Calculated properties

Ta₂VNbO₁₀ in Amm2 by MS2 => mean electron effective mass 1.22 electron masses
Sc3In3AlN7 in Cm, +2% biaxial strain in the (001) plane by r²SCAN (remark: doubtful) => mean electron effective mass 0.53 electron masses
Ba₂BiTaO₆ in R3̄, +2% biaxial strain in the (0001) plane by GGA-PBEsol => mean electron effective mass 0.50 electron masses
Ba2TiPbO6 in P4mm by GGA-PBE => mean electron effective mass 0.48 electron masses